With DFT-PBEsol, we obtain for LaPd2 (space group Fd-3m) (remark: doubtful: two programs disagree under PBEsol) a formation energy of -0.78 eV per atom.
Calculations on Pb2SnHgSe4 (space group P2/m) with DFT-PBEsol yield a formation energy of -0.39 eV per atom.
With DFT-HSE06, we obtain for Pb3SiO (space group Pm-3m) a formation energy of 0.05 eV per atom.
With PET-MAD-S 1.6 (machine-learned potential), we obtain for Zr3TiV2Ge4 (space group Amm2) a formation energy of -0.69 eV per atom.
Calculations on Ca3Mn2CoRu3Sb6 (space group F222) with WC (remark: doubtful: it includes the strain energy of another functional's geometry) yield a formation energy of -0.22 eV per atom.
With RPA@r2SCAN, we obtain for HgO (space group P63mc) (remark: doubtful: it includes the strain energy of another functional's geometry) a formation energy of -0.26 eV per atom. Experiment gives HgO (montroydite (red, orthorhombic), Pnma) a formation enthalpy of -90.83 kJ/mol (298.15 K).
With DFT-PBEsol, we obtain for Pb4Si3 (space group R3m) a formation energy of 0.43 eV per atom.
Calculations on Si4Se5S (space group C2/m) with DFT-PBEsol yield a formation energy of -0.24 eV per atom.